Computed values

crystal	symmetry	theory	remark	rate of change of the band gap with pressure [meV/GPa]	computed change in band gap per unit volumetric strain [eV]	computed rate of change of the minimum vertical gap with the natural logarithm of volume [eV]	K [GPa]
dysprosium formate	R3m, no. 160	r²SCAN	4f levels left out	-19.5	1.84	1.84	94.3